At the r2SCAN+rVV10 level, RuO4 adsorbed on a full inhibitor layer of butylphosphonic acid (bound by BuPO3H2 → PC4H10O3* + ½ H2; 5.7 per nm²), less one molecule per cell, on bare ruthenium(0001) (1.57 nm² surface unit cell) (remark: it binds more strongly between the inhibitors; the adsorbed precursor is ionized, so this holds only at about one per cell; the reference layer relaxed to a lower form) shows a minimum interatomic distance between O of the adsorbed molecule and H of the inhibitor layer of 2.32 Å, a precursor Ru height above the top non-hydrogen atom of the undisturbed layer of -0.3 Å and a net charge of the adsorbed molecule by Bader charge analysis of -0.65 e.
At the r2SCAN+rVV10 level, RuO4 adsorbed on a full inhibitor layer of methanesulfonic acid (bound by MeSO3H → CH3SO3* + ½ H2; 5.4 per nm²) on bare copper(111) (1.48 nm² surface unit cell) (remark: the adsorbed precursor has a lower state, perhaps behind a barrier; the adsorbed precursor is ionized, so this holds only at about one per cell; the inhibitors move aside, over an unknown barrier; the reference layer relaxed to a lower form) shows a minimum interatomic distance between O of the adsorbed molecule and H of the inhibitor layer of 2.33 Å, a precursor Ru height above the top non-hydrogen atom of the undisturbed layer of 2.6 Å and a net charge of the adsorbed molecule by Bader charge analysis of -0.43 e.
According to r2SCAN+rVV10, Mo(CO)6 adsorbed on a full inhibitor layer of pyridine (bound by pyridine → C5H4N* + ½ H2; 4.6 per nm²) on bare molybdenum(110) (1.54 nm² surface unit cell) has a minimum interatomic distance between O of the adsorbed molecule and H of the inhibitor layer of 2.30 Å, a precursor Mo height above the top non-hydrogen atom of the undisturbed layer of 3.1 Å and a net charge of the adsorbed molecule by Bader charge analysis of -0.11 e.
At the r2SCAN+rVV10 level, RuO4 adsorbed on a full inhibitor layer of butyltrihydroxysilane (bound by Si(nBu)(OH)3 → SiC4H11O3* + H*; 2.8 per nm²), less one molecule per cell, on SiOCH model surface of methylated a-SiO2 (2.8 Si-CH3/nm², 1.4 OH/nm²) (1.45 nm² surface unit cell) (remark: one patch of a glass that a learned potential made; the slab may have a lower form) shows a minimum interatomic distance between O of the adsorbed molecule and H of the inhibitor layer of 2.18 Å, a precursor Ru height above the top non-hydrogen atom of the undisturbed layer of -2.9 Å and a net charge of the adsorbed molecule by Bader charge analysis of -0.08 e.
At the r2SCAN+rVV10 level, tricarbonyl(trimethylenemethane)ruthenium adsorbed on a full inhibitor layer of aniline (bound by aniline + OH* → C6H6N* + H2O; 2.7 per nm²), less one molecule per cell, on amorphous TiO2 with 4.1 OH per nm² (1.46 nm² cell) (remark: one patch of a glass that a learned potential made) shows a minimum interatomic distance between O of the adsorbed molecule and H of the inhibitor layer of 2.25 Å, a precursor Ru height above the top non-hydrogen atom of the undisturbed layer of 0.0 Å and a net charge of the adsorbed molecule by Bader charge analysis of -0.02 e.
According to r2SCAN+rVV10, methoxo(methyl)bis(methylcyclopentadienyl)hafnium adsorbed on a full inhibitor layer of acetic acid (bound by AcOH + OH* → C2H3O2* + H2O; 6.7 per nm²), less one molecule per cell, on amorphous HfO2 with 6.7 OH per nm² (1.19 nm² cell) (remark: one patch of a glass that a learned potential made) has a minimum interatomic distance between O of the adsorbed molecule and H of the inhibitor layer of 2.37 Å, a precursor Hf height above the top non-hydrogen atom of the undisturbed layer of 2.1 Å and a net charge of the adsorbed molecule by Bader charge analysis of 0.01 e.
According to r2SCAN+rVV10, MoO2Cl2 adsorbed on a full inhibitor layer of 2,2,6,6-tetramethyl-3,5-heptanedione (enol) (bound by Hthd + NH2* → C11H19O2* + NH3; 1.7 per nm²) on a-Si3N4 slab terminated by NH2 (4.3 nm⁻²) and NH (4.3 nm⁻²) (1.16 nm² surface unit cell) (remark: one patch of a glass that a learned potential made; the slab has a lower form) has a minimum interatomic distance between O of the adsorbed molecule and H of the inhibitor layer of 2.54 Å, a precursor Mo height above the top non-hydrogen atom of the undisturbed layer of 1.4 Å and a net charge of the adsorbed molecule by Bader charge analysis of -0.07 e.
According to r2SCAN+rVV10, RuO4 adsorbed on a full inhibitor layer of ethanol (bound by EtOH → C2H5O* + ½ H2; 6.7 per nm²) on clean TiN(100) (1.78 nm² surface unit cell) (remark: its electronic state is in doubt; the adsorbed precursor is ionized, so this holds only at about one per cell) has a minimum interatomic distance between O of the adsorbed molecule and H of the inhibitor layer of 2.35 Å, a precursor Ru height above the top non-hydrogen atom of the undisturbed layer of 2.4 Å and a net charge of the adsorbed molecule by Bader charge analysis of -0.59 e.